Calculated properties

Calculations on an O atom (bonded to 1 In and 2 Ga at 1.83 to 2.22 Å) in amorphous InGaZnO4 of low density (5.53 g/cm³) (defect-free, quenched sample 1) with LAK on r2SCAN geometries (remark: such values missed their lab check; a learned potential made the glass) yield a ¹⁷O quadrupolar coupling constant C_Q of 3.81 MHz.